At the PBEsol level, the band of the skeletal bend at N bonded to two C, Hf and Mg (mixed with the Hf-N stretch of N bonded to two C, Hf and Mg; one mode per cell) at the reacting site after the step Mg-O-H* + Hf(NMe2)4 → Mg-O-Hf(NMe2)3* + HNMe2 (earlier: MgCp2 binds at O-H and loses Cp as CpH, then H2O replaces the grafted group's Cp with OH, releasing CpH) on α-cristobalite SiO2(101) with 4.9 single silanols per nm² (1.6 nm² cell) (remark: such values missed their lab check in r2SCAN+rVV10; the product may have lower forms) shows a harmonic wavenumber of 477 cm-1.